Calculated properties

- Sr3NBi (Pm-3m), point defect Si_N, site fraction 1/7: SevenNet-0 (machine-learned potential) substitution energy 2.28 eV
- Ag3ZnIn3 (P63/mmc), (0001) facet, 11.1 Å thick: PBEsol work function 4.21 eV
- InGaO3 II, point defect As_O (4-fold site), site fraction 1/18: HSE06 calculated widest gap near the Fermi level 0.758 eV, calculated gap between filled and empty levels 0.000 eV, net spin moment of the cell 1 μB, largest spin moment on one atom 0.346 μB; vs expt.: undoped InGaO3 (β-Ga2O3 type, C2/m): band gap 3.3 eV (approximate)
- FeNi2 (P-62m): PBEsol density of states within about 0.4 eV of the Fermi level 1.011 states/eV per atom, spin polarisation near the Fermi level -37.77 %, largest spin moment on one atom 2.652 μB
- Al5P3As2 (C2), (100) facet, 8.8 Å thick: LDA ionization energy 5.36 eV
- Bi4SeTe5 (C2/m): PBEsol lowest optical phonon at the zone centre (negative if imaginary) -49.13 cm⁻¹
- SrLaAs2O8 (I-4), point defect Sn_As (site 1 of 2), site fraction 1/4: HSE06 (remark: doubtful: it includes the strain energy of another functional's geometry) substitution energy 3.38 eV
- MgLa2SiO6 (I4/m), (100) surface, 8.0 Å film: PBEsol+D3(BJ) (remark: doubtful: it includes the strain energy of another functional's geometry) surface energy 1.94 J/m²
- Li2MgGeTe4 (I-4), point defect Sb_Te, site fraction 1/16: PBEsol net spin moment of the cell 1 μB, largest spin moment on one atom 0.271 μB
- MgSnIn4S8 (R3m), point defect Pb_In (6-fold site), site fraction 1/8: WC density of states within about 0.4 eV of the Fermi level 0.163 states/eV per atom
- Ca2AgAl7 (P-4m2), point defect Cd_Ag, site fraction 1/4: LDA density of states within about 0.4 eV of the Fermi level 0.266 states/eV per atom
- CaVGe3 (P63/mmc): PET-OMAD-S (machine-learned potential) bulk modulus 94 GPa
- Ag3Cu4 (R3), point defect Li_Cu (site 1 of 2), 25% Li doping: HSE12s density of states within about 0.4 eV of the Fermi level 0.230 states/eV per atom
- HfSn3Se8 (P-1), point defect Sb_Se (site 1 of 4), site fraction 1/16: MS0 calculated gap between filled and empty levels 0.000 eV
- bismuth telluride (Pnma), 2D slab, 1L: r2SCAN+D3(BJ) hole mass (harmonic mean over directions) 0.818 m_e
- LaZr8 (I4/mmm), (001) facet, 6.8 Å thick: HSE06 (remark: doubtful: it includes the strain energy of another functional's geometry) surface energy 1.35 J/m²
- CoIn2 (I4/mcm), (101) facet, 4.2 Å thick: MACE-MPA-0 (machine-learned potential) (remark: doubtful: the cells may differ in a second way, such as a distortion that only some of them made, so their differences needn't come from the stated change) surface energy 0.83 J/m²
- Fe13Ge3 (Pm-3m), point defect Co_Ge, site fraction 1/6: PBEsol+DMFT largest lasting moment of a d shell in the paramagnet 2.375 μB, largest instantaneous moment of a d shell 2.627 μB
- Sr4RhAg2 (C2/m), (110) facet, 13.2 Å thick: r2SCAN surface energy 0.64 J/m²
- high-pressure clinoenstatite (MgSiO3) (C2/c), B substituting for Si, 1 in 8: DD-RSH-CAM calculated gap between filled and empty levels 6.285 eV, net spin moment of the cell 1 μB, largest spin moment on one atom 0.781 μB
- MoIr5 (Amm2): SCAN+rVV10 density of states within about 0.4 eV of the Fermi level 0.753 states/eV per atom
- half-Heusler MgCuSb, point defect Ag_Mg, 12.5% Ag doping: PBEsol density of states within about 0.4 eV of the Fermi level 0.169 states/eV per atom
- Fe3Ga2 (R-3m), (10-11) facet, 10.1 Å thick: r2SCAN calculated band gap 0.00 eV
- Mg4Zn3 (P6/mmm), Ag substituting for Mg (14-fold site), 1 in 24: r2SCAN substitution energy -0.14 eV
- alpha-PbO2-type titanium dioxide, point defect Ba_Ti, site fraction 1/16: r2SCAN mean distance from the doped site to its 6 nearest neighbours 2.590 Å, change in volume per atom 5.222 %
- Nb4Ni (Fmmm), (010) facet, 6.4 Å thick: r2SCAN surface energy 2.30 J/m²
- Ca2IrPd3Ga4 (P-4m2), neutral point defect Ir_Pd (4-fold site), 30 atoms/cell: r2SCAN+SOC density of states within about 0.4 eV of the Fermi level 0.389 states/eV per atom
- MoRu7 (P-6m2), (11-20) surface, 4.1 Å film: r2SCAN mean distance to the nearest neighbour 2.469 Å, distance between the film's outermost nuclei 2.686 Å, shortest distance between two atoms 2.395 Å
- Y4Zr3O12 (P-1), vanadium substituting for Zr (site 2 of 2), site fraction 1/6: r2SCAN net spin moment of the cell 1 μB, largest spin moment on one atom 0.833 μB
- TiRuO3 (R-3), neutral point defect B_i, 40 atoms/cell: TASK net spin moment of the cell 1 μB, largest spin moment on one atom 0.611 μB
- Zr5Ti2N7 (I4/mmm): PET-MAD-S 1.6 (machine-learned potential) elastic constant C44 103.3 GPa, Poisson's ratio (Hill average) 0.242
- KScTe4 (P4/nbm): HSE06 formation energy -0.96 eV per atom